First-principles data

a-SiO2 (4.1 OH/nm²), N atom (in a molecule with no bond to the surface; bonded to H and 2 C; accepting an H bond from O) of intact adsorbed HNMe2, θ = 0.69 nm⁻²; r2SCAN ΔSCF on r2SCAN+rVV10 geometries (remark: not checked against measurements; one small patch, and a learned potential made the glass; the surface is metastable, as it has a lower form; at best metastable, as a reacted form is lower); core-level N 1s binding-energy shift (relative to N bonded to H and 2 C in gaseous HNMe2) 1.01 eV; initial-state part of the N 1s shift (relative to N bonded to H and 2 C in gaseous HNMe2) 1.90 eV; final-state (screening) part of the N 1s shift (relative to N bonded to H and 2 C in gaseous HNMe2) -0.89 eV